According to DFT (r2SCAN), the Cu-O pair (Cu on Ru's site and interstitial O) in Ru [P63/mmc] (96-site supercell, 1.80 Å apart, sharing no host neighbours, O beside 3 Ru) has a change in total relaxation volume on association of the two defects of -1.3 Å^3, a maximum displacement d_max of the host atoms of 0.19 Å, a Bader charge on Cu of 0.27 e, a shortest Cu-Ru interatomic distance of 2.43 Å, a displacement of Cu from the ideal lattice site of 0.41 Å and a Bader charge on O of -0.96 e.
At the DFT (r2SCAN) level, the Mn_Cu–Ru_Cu defect pair in cubic Cu [Fm-3m] (108-site supercell, 3.57 Å apart, on lattice sites 3.57 Å apart, sharing 4 host neighbours) shows a change in total relaxation volume on association of the two defects of 0.0 Å^3, a maximum displacement d_max of the host atoms of 0.05 Å, a Bader charge on Mn of 0.74 e, a shortest Mn-Cu interatomic distance of 2.56 Å, a displacement of Mn from the ideal lattice site of 0.00 Å and a Bader charge on Ru of -0.26 e.
According to DFT (r2SCAN), the Al_Mo-H_i pair in cubic Mo [Im-3m] (108-site supercell, 4.76 Å apart, sharing 1 host neighbour, H beside 4 Mo) has a change in total relaxation volume on association of the two defects of 0.0 Å^3, a maximum displacement d_max of the host atoms of 0.12 Å, a Bader charge on Al of 1.06 e, a shortest Al-Mo interatomic distance of 2.76 Å, a displacement of Al from the ideal lattice site of 0.00 Å and a Bader charge on H of -0.53 e.